DFT results

- clean Si(001)-2×1, strained by −3.0% in its plane, reaction Te (adatom) + Si (top layer) → Te (top layer) + Si (adatom) (incorporation of an adatom), 2.22 nm² cell: HSE06-D3(BJ)//r2SCAN+rVV10 (remark: not checked against measurements) incorporation energy (negative if favorable) 0.19 eV